Calculated properties

At the r2SCAN meta-GGA level, the In$_3$Se$_2$S$_2$ (110) surface (space group C2/m, No. 12) (3.7 Å film) shows a surface energy of 0.39 J/m².

At the PBEsol+D3(BJ) level, the Mg$_2$GeSiO$_6$ (010) surface (space group P2$_1$/c, No. 14) (7.6 Å film) (remark: doubtful: it includes the strain energy of another functional's geometry) shows a surface energy of 2.21 J/m².

At the r2SCAN+rVV10 level, the Pb$_2$HgF$_6$ (001) surface (space group Immm, No. 71) (12.2 Å film) (remark: doubtful: it includes the strain energy of another functional's geometry) shows a surface energy of 0.39 J/m².

At the DFT (PBEsol) level, the RhCoCuAl$_3$ (010) surface (space group Amm2, No. 38) (4.1 Å film) shows a surface energy of 1.82 J/m².

According to r2SCAN meta-GGA, the Sc$_3$VRu$_4$ (110) surface (space group P4/mmm, No. 123) (8.8 Å film) has a surface energy of 2.18 J/m².

According to r2SCAN+SOC, the MgIrZn$_2$ (100) surface (space group I4/mmm, No. 139) (7.6 Å film) (remark: doubtful: it includes the strain energy of another functional's geometry) has a surface energy of 1.56 J/m².

At the PET-OMAD-S (machine-learned potential) level, the IrRh$_4$ (10-11) surface (space group R-3m, No. 166) (4.6 Å film) shows a surface energy of 2.55 J/m².

According to HSE06 hybrid DFT, the (11-20) surface of SrMg2H6 (space group P-31m) (10.2 Å film) (remark: doubtful: the cells may differ in a second way, such as a distortion that only some of them made, so their differences needn't come from the stated change) has a surface energy of 0.47 J/m².